DFT results

compound  case  theory  remark  ΔBE(Ga 2p) relative to the Ga mean in the defect-free film [eV]
amorphous indium gallium zinc oxide with an atomic ratio of In:Ga:Zn = 1:3:6  Ga atom (with a share of the trapped electrons; neighbours O at 1.88, 1.92 and 1.93 Å; nearest metal Zn at 2.51 Å; 1.66 Å from the defect) at an O vacancy holding one H (charge -1; as H on metal; the missing O was bonded to 1 In, 1 Ga and 2 Zn; nearest metals Zn at 1.5 Å, Ga at 1.7 Å, Zn at 2.0 Å, In at 2.6 Å and Ga at 3.5 Å)  HSE06 ΔSCF on r²SCAN geometries  not checked against measurements; a learned potential made the glass; metals trap two of the electrons, and in HSE06 such forms are almost never as stable as charge +1; without the cell's charged background, about 0.2 eV higher per unit of positive charge  -0.48
amorphous form of InGaZnO$_{4}$  Ga atom (with a share of the trapped electrons; neighbours O at 1.85, 1.87 and 1.91 Å; nearest metal In at 2.68 Å; 3.06 Å from the defect) at an O vacancy holding one H (charge -1; as H on metal; the missing O was bonded to 1 In, 2 Ga and 1 Zn; nearest metals Zn at 1.9 Å, Ga at 1.9 Å, In at 2.5 Å, Ga at 2.9 Å and Ga at 3.1 Å)  LAK ΔSCF on r²SCAN geometries  not checked against measurements; a learned potential made the glass; it may ionize in a larger cell; metals trap two of the electrons, and in HSE06 such forms are almost never as stable as charge +1; includes a lasting rearrangement of the glass; without the cell's charged background, about 0.2 eV higher per unit of positive charge  -0.86